{"formula": "delta-WO3", "case": "iron at an interstitial site", "xc": "r2SCAN, against HSE06's band edges", "deepest defect level measured from the nearest band edge [eV]": 1.19}